Calculated properties

Calculations on Ba5Ga (P4/mmm) with PBEsol yield an atomic volume of 48.7 Å^3/atom.
With LDA, we obtain for F6FePb (R-3) a calculated band-gap energy of 0.00 eV.
Calculations on In3P3S3Tl2 (Pm) with r2SCAN+SOC yield a ΔH_f of -0.31 eV per atom.
Calculations on B2GaInP3Sb (Cm) with MACE-MPA-0 (machine-learned potential) (remark: doubtful: it relaxed to a cell whose proportions differ from the given one's by over 8%) yield a Debye temperature from elastic wave velocities of 296.5 K.